Calculated properties

compound & symmetry & case & theory & on-site force constant of Co (softest direction) [eV/Å²] & on-site force constant of Co (intermediate direction) [eV/Å²] & on-site force constant of Co (stiffest direction) [eV/Å²] \\
\hline
IGZO & R3m & Co substitutional on Zn, ordered host lattice, charge-neutral defect, N↑ − N↓ = 3 & r2SCAN & 10.9 & 11.9 & 11.9 \\